V3ZnC2 in P63/mmc
functional: PET-MAD-S 1.6 (machine-learned potential)
bulk modulus B: 164 GPa

LiLaPtSn in F-43m
functional: AM05
hole effective mass (harmonic mean over directions): 0.259 m_0

LiGeNO in R3m
functional: DFT (LDA)
computed lowest direct bandgap: 2.457 eV

ε-Bi2O3 in Pccn, (100) plane strained biaxially by +3%
functional: HLE16
average high-frequency dielectric constant: 4.408
mean long-wavelength refractive index: 2.100
experiment: unstrained Bi2O3 (monoclinic, P21/c): refractive index 2.45 (at 589 nm, only one index listed)

TiMoPt2Al4 in Pmmm
functional: DFT-r2SCAN
atomic volume: 14.9 A^3/atom

W3Rh2Pt in P3m1
functional: SevenNet-l3i5 (machine-learned potential)
remark: doubtful: the cell is unstable against strain in DFT
C44: 61.06 GPa
Poisson's ratio (Voigt–Reuss–Hill average): 0.379
polycrystalline P-wave velocity: 4.623 km/s
shear sound speed (polycrystalline): 2.042 km/s
θ_D^el: 275.3 K

Cu2CdSiSTe3 in Cm
functional: DFT-r2SCAN
remark: without LO-TO splitting
top zone-centre optical mode: 432 1/cm

La2NbAsO8 in I-4m2, (100) plane strained biaxially by +1%
functional: DFT-HSE06
computed E_g: 5.94 eV